NiMnIn2O6 (P21/c), transition: Curie
functional: r²SCAN+U fit to orders, Monte Carlo
Curie temperature from exchange parameters fitted to energies of magnetic configurations: 87 K

Tl2NiMnO6 (R3), transition: Curie
functional: r²SCAN+U fit to orders, Monte Carlo
Curie temperature from exchange parameters fitted to energies of magnetic configurations: 145 K